Computed values

| compound | symmetry | method | 4p-projected electron count per Rb site in the occupied bands | centre of gravity of the occupied Rb 4p states with respect to the top of the valence band [eV] | 6s-projected electron count per Pb site in the occupied bands | centre of gravity of the occupied Pb 6s states with respect to the top of the valence band [eV] | 6p-projected electron count per Pb site in the occupied bands | 5p-projected electron count per I site in the occupied bands |
|---|---|---|---|---|---|---|---|---|
| RbPbIBr2 | P4/mbm | r2SCAN+rVV10 | 6.0 | -10.83 | 2.0 | -7.19 | 1.5 | 5.4 |